Computed values

compound & space group & case & functional & remark & principal ²⁷Al hyperfine value (smallest in size) [MHz] & principal ²⁷Al hyperfine value (middle in size) [MHz] & principal ²⁷Al hyperfine value (largest in size) [MHz] \\
\hline
wurtzite AlN & P63mc & Ga on Al's site next to S on N's site, charge 0, spin 1/2, about Cs symmetry, nucleus: Al with 4 N at 1.89 to 1.92 Å, 2.64 Å from the atom with the most spin, mean of 2 alike & HSE06 & the isotropic part lacks core polarization & 8.92 & -9.45 & -9.50 \\
corundum (alumina) & - & complex of Zn replacing Al and F replacing O, charge +1, spin 1/2, about C1 symmetry, nucleus: Al with 6 O at 1.83 to 1.99 Å, 1.91 Å from the atom with the most spin & HSE06 & the isotropic part lacks core polarization & -19.5 & -22.1 & -22.6 \\